Task: estimate the harmonic transition-state theory on r²SCAN+rVV10//rev-vdW-DF2 result for splitting of Ir(CH<sub>2</sub>CHCH<sub>2</sub>)<sub>3</sub>* into Ir(CH<sub>2</sub>CHCH<sub>2</sub>)<sub>2</sub>* and CH<sub>2</sub>CHCH<sub>2</sub>* on the (211) face of iridium with preadsorbed hydrogen at 5.5 × 10¹⁴ cm⁻² (1.82 nm² cell) (remark: the same calculation in rev-vdW-DF2 missed its lab check on clean surfaces' barriers; any barrier to entering the layer is left out; may be too fast, as any rise to the separated fragments isn't counted).
Answer: log10 of the probability of reaction per impinging gas molecule at 300 °C, provided the layer does not block it 0.0

Q: What does harmonic transition-state theory on rev-vdW-DF2 give for the reaction SiH2Cl2* → SiHCl2* + H* on Ni-terminated δ-Ni2Si(100) (axes b < a < c) precovered with 5.7 Cl per nm² (1.05 nm² cell) (remark: this method missed its lab check on clean surfaces' barriers)?
A: The log10 of the probability of reaction per impinging gas molecule at 300 °C, provided the layer does not block it is 0.0.

Task: estimate the harmonic transition-state theory on RPBE//rev-vdW-DF2 result for the step Rh(acac)3* → Rh(CH<sub>3</sub>C(O)CHC(CH<sub>2</sub>)O)(acac)2* + H* on the (211) face of rhodium precovered by 5.6 O atoms per nm² (1.78 nm² cell, acac: acetylacetonate) (remark: any barrier to entering the layer is left out; may be too fast, as any rise to the separated fragments isn't counted).
Answer: log10 of the probability of reaction per impinging gas molecule at 300 °C, provided the layer does not block it -22.7

Task: estimate the harmonic transition-state theory on RPBE//rev-vdW-DF2 result for SiH<sub>3</sub>Cl(ads) → SiH<sub>3</sub>(ads) + Cl(ads) on Me-amd-precovered (1.9 nm⁻²) Ni/Si-terminated NiSi(111) (1.54 nm² cell, Me-amd: N,N'-dimethylacetamidinate) (remark: the saddle has no imaginary mode on a rigid slab; the layer rearranges into a higher form than its reference, and a lower one may exist; the search may have missed a lower arrangement of the layer; a lower path, on which other bonds change too, may exist; the barrier may be too low, as DFT didn't follow the whole path; getting through the layer probably has a higher barrier).
Answer: log10 of the probability of reaction per impinging gas molecule at 300 °C, provided the layer does not block it -9.0

Q: What does harmonic transition-state theory on rev-vdW-DF2 give for the reaction Ru(dmpd)2* → Ru(dmpd)* + dmpd* on Ru(0001) precovered with 3.8 NH per nm² (1.59 nm² cell, dmpd: 2,4-dimethylpentadienyl) (remark: this method missed its lab check on clean surfaces' barriers; the path may rise further; any barrier to entering the layer is left out; only an estimate, as no saddle converged; may be too fast, as any rise to the separated fragments isn't counted)?
A: The log10 of the probability of reaction per impinging gas molecule at 300 °C, provided the layer does not block it is -1.8.

Task: estimate the harmonic transition-state theory on r²SCAN+rVV10//rev-vdW-DF2 result for the reaction HCOOH* → HCOO* + H* on Mo(321) precovered with 3.0 (CH3)3CN per nm² (1.67 nm² cell) (remark: the same calculation in rev-vdW-DF2 missed its lab check on clean surfaces' barriers; the layer has a lower arrangement that the search missed; counts from the reactant's rearranged layer; the search may have missed a lower arrangement of the layer; any barrier to entering the layer is left out).
Answer: log10 of the probability of reaction per impinging gas molecule at 300 °C, provided the layer does not block it 0.0

Q: What does harmonic transition-state theory on optB88-vdW//rev-vdW-DF2 give for the reaction SiH2I2* → SiH2I* + I* on Co/Si-terminated CoSi(100) precovered with 2.6 acac per nm² (1.56 nm² cell, acac: acetylacetonate) (remark: the same calculation in rev-vdW-DF2 missed its lab check on clean surfaces' barriers)?
A: The log10 of the probability of reaction per impinging gas molecule at 300 °C, provided the layer does not block it is 0.0.

Task: estimate the harmonic transition-state theory on optB88-vdW//rev-vdW-DF2 result for the reaction MoCl5* → MoCl4* + Cl* on Si-terminated Mo3Si(110) precovered with 17.7 Mo per nm² (1.35 nm² cell) (remark: the same calculation in rev-vdW-DF2 missed its lab check on clean surfaces' barriers; may be too fast, as any rise to the separated fragments isn't counted; a reactant or product has no intact minimum; further bonds break past the saddle).
Answer: log10 of the reaction probability per gas-surface collision at 300 °C 0.0

Q: What does harmonic transition-state theory on rev-vdW-DF2 give for the reaction Ru(chd)(CO)3* → Ru(chd)(CO)2* + CO* on Al-terminated RuAl(100) precovered with 22.3 Ru per nm² (1.61 nm² cell, chd: 1,3-cyclohexadiene) (remark: this method missed its lab check on clean surfaces' barriers; the barrier may be too high, as the path starts above the reactants' lowest state; the search may have missed a lower arrangement of the layer; may be too fast, as any rise to the separated fragments isn't counted)?
A: The log10 of the reaction probability per gas-surface collision at 300 °C is 0.0.

Q: What does harmonic transition-state theory on r²SCAN+rVV10//rev-vdW-DF2 give for dissociation of adsorbed SiH<sub>4</sub> into SiH<sub>3</sub>* and H* on Si-terminated NbSi<sub>2</sub>(10-12) bearing 3.9 N(CH<sub>3</sub>)<sub>2</sub> per nm² (1.53 nm² cell) (remark: the same calculation in rev-vdW-DF2 missed its lab check on clean surfaces' barriers; the layer rearranges into a higher form than its reference, and a lower one may exist; any barrier to entering the layer is left out)?
A: The log10 of the probability of reaction per impinging gas molecule at 300 °C, provided the layer does not block it is -0.4.

Q: What does harmonic transition-state theory on RPBE//rev-vdW-DF2 give for the reaction Al(CH3)3* → Al(CH3)2* + CH3* on Al-terminated γ-TiAl(110) precovered with 17.5 F per nm² (1.37 nm² cell) (remark: the layer has a lower arrangement that the search missed; the barrier may be too high, as the path starts above the reactants' lowest state; the surface itself rearranges; the search may have missed a lower arrangement of the layer; may include a further rebuilding of the surface; any barrier to entering the layer is left out)?
A: The log10 of the probability of reaction per impinging gas molecule at 300 °C, provided the layer does not block it is -11.8.

Q: What does harmonic transition-state theory on r²SCAN+rVV10//rev-vdW-DF2 give for the reaction Co(acac)2* → Co(CH3C(O)CHC(CH2)O)(acac)* + H* on Si-terminated CoSi2(111) precovered with 2.7 acac per nm² (1.49 nm² cell, acac: acetylacetonate) (remark: the same calculation in rev-vdW-DF2 missed its lab check on clean surfaces' barriers; the barrier may be far too high, as the path may not begin at the reactant's lowest pose; the surface itself rearranges; the layer rearranges into a higher form than its reference, and a lower one may exist; the search may have missed a lower arrangement of the layer; may be too fast, as any rise to the separated fragments isn't counted; may be bound too weakly, as this method favours another spin)?
A: The log10 of the probability of reaction per impinging gas molecule at 300 °C, provided the layer does not block it is -16.0.

Q: What does harmonic transition-state theory on rev-vdW-DF2 give for the reaction Ti(CH3)2Cp2* → Ti(cyclo[CCHCHCHCH])(CH3)2(Cp)* + H* on Si-terminated C54-TiSi2(111) precovered with 13.2 H per nm² (1.82 nm² cell) (remark: this method missed its lab check on clean surfaces' barriers; the layer has a lower arrangement that the search missed; the surface itself rearranges; counts from the reactant's rearranged layer; the top may be too high, as its layer is in a higher form than the reactant's; the search may have missed a lower arrangement of the layer; may include a further rebuilding of the surface; may be too fast, as any rise to the separated fragments isn't counted)?
A: The log10 of the probability of reaction per impinging gas molecule at 300 °C, provided the layer does not block it is -12.9.

Q: What does harmonic transition-state theory on RPBE//rev-vdW-DF2 give for AlH(CH<sub>3</sub>)<sub>2</sub>* dissociation to Al(CH<sub>3</sub>)<sub>2</sub>* and H* on the Al/Co-terminated CoAl(110) surface at a preadsorbed Al coverage of 14.3 nm⁻² (0.91 nm² cell)?
A: The log10 of the reaction probability per gas-surface collision at 300 °C is 0.0.